DFT results

crystal  space group  method  electron effective mass m* [m0]
LuAl2GaO6  R3  GGA-PBEsol  0.36